Computed values

| formula | system | functional | remark | result |
|---|---|---|---|---|
| clean tungsten (110) surface | reaction MoO2Cl2 → MoO2Cl* + Cl* at a full inhibitor layer of bis(dimethylamino)dimethylsilane (bound by SiMe2(NMe2)2 → SiC4H12N* + C2H6N*; 1.3 per nm²), less one molecule per cell,, cell footprint 1.48 nm², gas pressure set to 10 Pa | transition-state theory on optB88-vdW//r2SCAN+rVV10 | not checked against measurements; an upper limit; with estimated vibrations | log10 of the net rate per site in s⁻¹, ignoring competing reactions (250 °C) 4.2; log10 of the net rate per site in s⁻¹, ignoring competing reactions (400 °C) 4.2; log10 of the net rate per site in s⁻¹, ignoring competing reactions (550 °C) 4.1 |
| a-Si3N4 with 4.3 NH2/nm² and 4.3 NH/nm² | reaction Co(CO)3(NO) → Co(CO)2(NO)* + CO, cell footprint 1.16 nm², gas pressure set to 10 Pa | transition-state theory on rev-vdW-DF2//r2SCAN+rVV10 | this method missed its lab check on sticking probabilities; its edge-sharing tetrahedra may be unusually reactive; one patch of a glass that a learned potential made; the adsorbed and transition states count from slightly different forms of the surface; the slab has a lower form | log10 of the net rate per site in s⁻¹, ignoring competing reactions (150 °C) -8.1; log10 of the net rate per site in s⁻¹, ignoring competing reactions (250 °C) -6.6; log10 of the net rate per site in s⁻¹, ignoring competing reactions (350 °C) -5.5; log10 of the net rate per site in s⁻¹, ignoring competing reactions (450 °C) -4.7 |
| amorphous Ta2O5 surface with an OH density of 4.7 nm⁻² | reaction O-H* + Hf(NMe2)4 → O-Hf(NMe2)3* + HNMe2 (Hf(NMe2)4 = tetrakis(dimethylamido)hafnium) at a full inhibitor layer of trimethoxy(propyl)silane (bound by Si(nPr)(OMe)3 + H* → SiC5H13O2* + CH4O; 1.6 per nm²), less one molecule per cell,, cell footprint 1.27 nm², gas pressure set to 10 Pa | transition-state theory on r2SCAN+rVV10 | not checked against measurements; a higher saddle may lie on the way; an unconfirmed saddle; one patch of a glass that a learned potential made; the slab has a lower form; with estimated vibrations | log10 of the net rate per site in s⁻¹, ignoring competing reactions (150 °C) 4.1; log10 of the net rate per site in s⁻¹, ignoring competing reactions (250 °C) 3.4; log10 of the net rate per site in s⁻¹, ignoring competing reactions (350 °C) 1.9 |
| bare TiSi2(001) in the C54 phase | reaction Hf(NMe2)4 → Hf(NMe2)3* + NMe2* (Hf(NMe2)4 = tetrakis(dimethylamido)hafnium) at a full inhibitor layer of bis(dimethylamino)dimethylsilane (bound by SiMe2(NMe2)2 → SiC4H12N* + C2H6N*; 1.3 per nm²), cell footprint 1.57 nm², gas pressure set to 10 Pa | transition-state theory on rev-vdW-DF2//r2SCAN+rVV10 | not checked against measurements; a product has no bond to the surface, and might desorb; the inhibitors move aside, over an unknown barrier; the product can fall back, so it assumes a further step that takes 1 s; the slab has a lower form; with estimated vibrations | log10 of the net rate per site in s⁻¹, ignoring competing reactions (150 °C) -41.9; log10 of the net rate per site in s⁻¹, ignoring competing reactions (250 °C) -37.5; log10 of the net rate per site in s⁻¹, ignoring competing reactions (350 °C) -34.5 |
| amorphous Al2O3 with 7.2 OH per nm² | reaction HfCp2Me2 → Hf(C5H5)2Me* + Me* (HfCp2Me2 = bis(cyclopentadienyl)dimethylhafnium), 1.11 nm² cell, gas at 10 Pa | transition-state theory on HSE06-D3(BJ)//r2SCAN+rVV10 | r2SCAN+rVV10 missed its lab check on sticking probabilities; includes a surface proton's move; one patch of a glass that a learned potential made; other bonds change too; the product can fall back, so it assumes a further step that takes 1 s; the slab has a lower form; with estimated vibrations | log10 of the net rate per site in s⁻¹, ignoring competing reactions (150 °C) -4.6; log10 of the net rate per site in s⁻¹, ignoring competing reactions (250 °C) -4.2; log10 of the net rate per site in s⁻¹, ignoring competing reactions (350 °C) -4.1; log10 of the net rate per site in s⁻¹, ignoring competing reactions (450 °C) -4.9 |
| hydroxylated monoclinic ZrO2(-111), with 4.5 bridging OH per nm², carrying the product of O-H* + Ru(EtCp)2 → O-Ru(EtCp)* + EtCpH | reaction Ru(EtCp)* + H2 → RuH* + EtCpH, cell footprint 1.33 nm², gas pressure set to 10 Pa | transition-state theory on optB88-vdW//r2SCAN+rVV10 | not checked against measurements; a lower path may exist; the precursor's own reaction is doubtful; the product can fall back, so it assumes a further step that takes 1 s | log10 of the net rate per site in s⁻¹, ignoring competing reactions (150 °C) -11.7; log10 of the net rate per site in s⁻¹, ignoring competing reactions (250 °C) -11.3; log10 of the net rate per site in s⁻¹, ignoring competing reactions (350 °C) -11.2; log10 of the net rate per site in s⁻¹, ignoring competing reactions (450 °C) -10.4 |
| Si(100)-(2×1), with one H on each dimer atom | reaction SnCl4 → SnCl3* + Cl* (opening one of the surface's Si-Si bonds), 1.18 nm² cell, gas at 10 Pa | transition-state theory on rev-vdW-DF2//r2SCAN+rVV10 | this method missed its lab check on sticking probabilities; other bonds change too; with estimated vibrations | log10 of the net rate per site in s⁻¹, ignoring competing reactions (150 °C) -9.6; log10 of the net rate per site in s⁻¹, ignoring competing reactions (250 °C) -7.7; log10 of the net rate per site in s⁻¹, ignoring competing reactions (350 °C) -6.5; log10 of the net rate per site in s⁻¹, ignoring competing reactions (450 °C) -6.6 |
| bare Ru(0001) | reaction [C5H7O2]* + Ru(C6H6)(chd) → [C5H7O2]Ru(C6H6)* + chd (Ru(C6H6)(chd) = (benzene)(1,3-cyclohexadiene)ruthenium) at a full inhibitor layer of acetylacetone (enol) (bound by Hacac → C5H7O2* + ½ H2; 2.5 per nm²), 1.57 nm² cell, gas at 10 Pa | transition-state theory on rev-vdW-DF2//r2SCAN+rVV10 | not checked against measurements; from a constrained structure, not a true saddle; with estimated vibrations | log10 of the net rate per site in s⁻¹, ignoring competing reactions (150 °C) -28.1; log10 of the net rate per site in s⁻¹, ignoring competing reactions (250 °C) -23.0; log10 of the net rate per site in s⁻¹, ignoring competing reactions (350 °C) -19.4 |